Computed values

Q: What does r2SCAN give for an interstitial C atom (C_i) in Pt5U (F-43m, #216)?
A: The binding energy Eb of one inserted C atom is -1.42 eV, the volume occupied by a single inserted C atom is 8.6 Å³ and the net spin moment change of the simulation cell after inserting one carbon atom is -0.14 μ_B.

Q: What does r2SCAN give for an interstitial C atom (C_i) in orthorhombic GeNi?
A: The binding energy Eb of one inserted C atom is -3.35 eV, the volume occupied by a single inserted C atom is 10.6 Å³ and the net spin moment change of the simulation cell after inserting one carbon atom is 0.00 μ_B.

Q: What does r2SCAN give for an interstitial C atom (C_i) in B3Cu3MgNi9Tb2 (R-3m, #166) (remark: in a cell of 36 atoms)?
A: The binding energy Eb of one inserted C atom is -2.17 eV and the volume occupied by a single inserted C atom is 9.3 Å³.

Task: estimate the r2SCAN result for interstitial C in Pd5Zn (Cmcm).
Answer: binding energy Eb of one inserted C atom -0.12 eV, volume occupied by a single inserted C atom 7.0 Å³ and net spin moment change of the simulation cell after inserting one carbon atom -1.35 μ_B